DFT results

Crystal & Space group & Method & Remark & Result & measured \\
\hline
ThSi & Pm-3m & PBEsol & - & ΔE$_f$ -0.43 eV/atom & ThSi (Pnma): formation enthalpy = -126 kJ/mol (298 K) \\
MgHf2Nb & Pmm2 & PBEsol & - & atomic volume 20.1 Å³/atom & - \\
HfZrN & Pm & r2SCAN & doubtful & minimum first-shell distance around Hf 2.214 Å & - \\
VCuCl2F & C2/m & r2SCAN & - & max. atomic spin moment m$_s$ 2.609 Bohr magnetons & - \\